* monoclinic Co3Ni2 intermetallic [No. 12]: DFT (PBEsol) magnetic moment 1.3 μB per atom [lab value: Co0.6Ni0.4 (alloy, Fm-3m): saturation moment per atom = 1.33 μB]
* trigonal Nb3ZrSi2C6 [No. 156]: r2SCAN meta-GGA unit cell dimension a 3.310 Å, unit-cell edge length c 16.79 Å
* In6Te3Se2S, isolated sheet: DFT (PBE) (remark: doubtful) E_vac − E_CBM 4.2 eV
* rhombohedral Li2HCl [No. 166], (10-10)-oriented surface, 6.7 Å thick film: HSE06@PBE theoretical E_gap 4.0 eV
* Hf5ZrCN5 [Cm]: WC density of states within about 0.4 eV of the Fermi energy 0.266 states/eV per atom
* W2MoSi6 [C222]: WC (remark: doubtful: it includes the strain energy of another functional's geometry) enthalpy of formation -0.4 eV per atom
* rhombohedral ordered Ga0.5Al0.5N [No. 166], neutral Ga-on-Al antisite, 32-atom supercell, referenced to the pure elements: r2SCAN meta-GGA (remark: doubtful: it includes the strain energy of another functional's geometry) defect formation enthalpy ΔH_f 2.7 eV
* tetragonal lithium strontium nitride LiSrN [No. 131], neutral Sr self-interstitial, 24 atoms per supercell: DFT (PBEsol) (remark: doubtful) net spin magnetisation per cell 0.236 μB, largest on-site spin moment 0.008 μB
* Li2TaSbO6 [R-3], (11-20) surface, 7.8 Å film: PW91 E_vac − E_CBM 5.1 eV
* hexagonal CaGa2 intermetallic [No. 194], (10-10)-oriented surface, 7.7 Å thick film: DFT (PBEsol) surface energy per unit area 1.5 J m⁻²
* 2H-zinc selenide, (11-20)-oriented surface, 8.1 Å thick film: r2SCAN meta-GGA surface energy per unit area 0.4 J m⁻² [lab value: ZnSe (F-43m): surface energy = 0.6 J/m² ((110) face, fracture energy, fracture experiments)]
* cubic cadmium fluoride, (110)-oriented surface, 5.8 Å thick film: HSE06@PBE E_vac − E_CBM 4.2 eV [lab value: CdF2 (fluorite, Fm-3m): electron affinity = 4 eV (single crystal, photoemission yield)]